Simulation summary

Within DFT-PBEsol, ZrTi2InB in #123 is found to have a resistivity times mean free path, ρλ (in the basal plane) of 14.84 10⁻¹⁶ Ω m², a resistivity times mean free path, ρλ (along c) of 15.35 10⁻¹⁶ Ω m², a Poisson's ratio (Hill average) of 0.215, a longitudinal speed of sound in a polycrystal of 6.433 km/s, a transverse speed of sound in a polycrystal of 3.877 km/s and an elastic Debye temperature of 495.6 K.
Within DFT-r2SCAN, copper(II) oxide in #131 is found to have a resistivity times mean free path, ρλ (in the basal plane) of 16.16 10⁻¹⁶ Ω m² and a resistivity times mean free path, ρλ (along c) of 8.053 10⁻¹⁶ Ω m².
Within DFT-r2SCAN, HfTiCN in #160 (in the unit cell of VTiCN) is found to have a resistivity times mean free path, ρλ (in the basal plane) of 8.757 10⁻¹⁶ Ω m² and a resistivity times mean free path, ρλ (along c) of 8.290 10⁻¹⁶ Ω m².
Within DFT-PBEsol, TiZr3 in #221 is found to have a resistivity times mean free path, ρλ (in the basal plane) of 5.931 10⁻¹⁶ Ω m² and a resistivity times mean free path, ρλ (along c) of 5.948 10⁻¹⁶ Ω m².
Rh3Ni in P-6m2 was studied in DFT-r2SCAN (remark: not the ground state; doubtful), where its resistivity times mean free path, ρλ (in the basal plane) equals 4.991 10⁻¹⁶ Ω m² and its resistivity times mean free path, ρλ (along c) equals 4.071 10⁻¹⁶ Ω m².
Within DFT-r2SCAN, MoPtNi2 in #119 is found to have a resistivity times mean free path, ρλ (in the basal plane) of 7.824 10⁻¹⁶ Ω m² and a resistivity times mean free path, ρλ (along c) of 22.57 10⁻¹⁶ Ω m².
Within DFT-PBEsol, Ta3VN2 in #156 is found to have a resistivity times mean free path, ρλ (in the basal plane) of 10.56 10⁻¹⁶ Ω m², a resistivity times mean free path, ρλ (along c) of 11.04 10⁻¹⁶ Ω m², a Poisson's ratio (Hill average) of 0.294, a longitudinal speed of sound in a polycrystal of 5.732 km/s, a transverse speed of sound in a polycrystal of 3.096 km/s and an elastic Debye temperature of 443.0 K.
Within DFT-PBEsol, AgCu5 in #123 is found to have a resistivity times mean free path, ρλ (in the basal plane) of 7.322 10⁻¹⁶ Ω m², a resistivity times mean free path, ρλ (along c) of 7.638 10⁻¹⁶ Ω m², a Poisson's ratio (Hill average) of 0.357, a longitudinal speed of sound in a polycrystal of 4.810 km/s, a transverse speed of sound in a polycrystal of 2.270 km/s and an elastic Debye temperature of 329.9 K.
Within DFT-PBEsol, BaSrPdSi in R3m is found to have a resistivity times mean free path, ρλ (in the basal plane) of 25.76 10⁻¹⁶ Ω m², a resistivity times mean free path, ρλ (along c) of 103.3 10⁻¹⁶ Ω m² and a Poisson's ratio (Hill average) of 0.326.
Sr2PdAgP2 in #187 was studied in DFT-PBEsol, where its resistivity times mean free path, ρλ (in the basal plane) equals 18.43 10⁻¹⁶ Ω m², its resistivity times mean free path, ρλ (along c) equals 9083 10⁻¹⁶ Ω m², its Poisson's ratio (Hill average) equals 0.273, its longitudinal speed of sound in a polycrystal equals 4.695 km/s, its transverse speed of sound in a polycrystal equals 2.622 km/s and its elastic Debye temperature equals 310.2 K.
Within DFT-PBEsol, Pd2In in R3m is found to have a resistivity times mean free path, ρλ (in the basal plane) of 9.512 10⁻¹⁶ Ω m², a resistivity times mean free path, ρλ (along c) of 11.47 10⁻¹⁶ Ω m², a Poisson's ratio (Hill average) of 0.387, a longitudinal speed of sound in a polycrystal of 4.103 km/s, a transverse speed of sound in a polycrystal of 1.764 km/s and an elastic Debye temperature of 232.4 K.
RuNi in #164 was studied in DFT-r2SCAN, where its resistivity times mean free path, ρλ (in the basal plane) equals 5.922 10⁻¹⁶ Ω m² and its resistivity times mean free path, ρλ (along c) equals 5.204 10⁻¹⁶ Ω m².
BaAg2Al in #166 (in the unit cell of BaCu2Al) was studied in DFT-PBEsol, where its resistivity times mean free path, ρλ (in the basal plane) equals 10.51 10⁻¹⁶ Ω m² and its resistivity times mean free path, ρλ (along c) equals 29.89 10⁻¹⁶ Ω m².
Zr3PdZn2 in #99 was studied in DFT-PBEsol, where its resistivity times mean free path, ρλ (in the basal plane) equals 14.32 10⁻¹⁶ Ω m², its resistivity times mean free path, ρλ (along c) equals 34.96 10⁻¹⁶ Ω m², its Poisson's ratio (Hill average) equals 0.338, its longitudinal speed of sound in a polycrystal equals 4.842 km/s, its transverse speed of sound in a polycrystal equals 2.393 km/s and its elastic Debye temperature equals 304.7 K.
Within vdW-DF2, TiTaWRu in P4mm is found to have a resistivity times mean free path, ρλ (in the basal plane) of 9.454 10⁻¹⁶ Ω m² and a resistivity times mean free path, ρλ (along c) of 12.88 10⁻¹⁶ Ω m².
Ca2Cu3Sb in R-3m was studied in DFT-PBEsol, where its resistivity times mean free path, ρλ (in the basal plane) equals 23.74 10⁻¹⁶ Ω m², its resistivity times mean free path, ρλ (along c) equals 10.30 10⁻¹⁶ Ω m², its Poisson's ratio (Hill average) equals 0.297, its longitudinal speed of sound in a polycrystal equals 4.412 km/s, its transverse speed of sound in a polycrystal equals 2.369 km/s and its elastic Debye temperature equals 296.8 K.